DFT results

Q: What does DFT (r2SCAN) give for BiW2O6 (bismuth tungsten oxide) [C2/c]?
A: The energy of formation is -1.95 eV/atom.

Q: What does DFT (r2SCAN) give for a (210) slab of HfWSi (hafnium tungsten silicide) [Pnma]?
A: The surface energy is 2.35 J/m2.

Task: estimate the hybrid DFT (HSE06) result for Ca3MgCdO5 (calcium magnesium cadmium oxide) [P1].
Answer: calculated band gap 4.29 eV

Q: What does DFT (r2SCAN) give for LiMgNaSiTe4 [I-4]?
A: The energy of formation is -0.76 eV/atom.